Computed values

BiRbSeS [R3m]
functional: HSE06 hybrid DFT
theoretical bandgap energy: 1.90 eV